Computed values

## Sc2InN3 (P-3m1)
PET-OMat-S+D3(BJ) (machine-learned potential) results
formation energy from the elements: -1.36 eV per atom